Computed values

PBEsol+DMFT gives SrCoNiP2 (F222) (F222 order) a largest paramagnetic-state d-shell local moment at long times of 0.291 μ_B, a max. d-shell μ_inst of 1.419 μ_B and a m*/m_band of 1.324.
PBEsol predicts that RuNi3Co2 (P3m1, No. 156) has a density of 9.927 g cm⁻³, an average nearest-neighbor distance of 2.457 Å, an a of 2.514 Å, a lattice parameter c of 12.07 Å and a mean distance between the cobalt site and the 12 closest atoms of 2.489 Å.
SevenNet-0 (machine-learned potential) gives Pb2Ge4SeTe5 (C2/m) a G_VRH of 23.30 GPa, an isotropic Young's modulus in the Voigt–Reuss–Hill (VRH) scheme of 57.97 GPa, a Poisson's ratio from the Hill-averaged bulk and shear moduli of 0.244, a polycrystalline longitudinal elastic wave velocity v_l of 3.207 km s⁻¹, a speed of sound (shear waves, polycrystal) of 1.866 km s⁻¹ and an elastic-constant Debye temperature T_D of 199.7 K.
PET-OMAD-S (machine-learned potential) gives CdInPS (R3m, No. 160) a G_VRH of 24.74 GPa, an isotropic Young's modulus in the Voigt–Reuss–Hill (VRH) scheme of 65.32 GPa, a c11 of 100.2 GPa, a c12 of 42.35 GPa, a c13 of 37.76 GPa and a c33 of 107.9 GPa.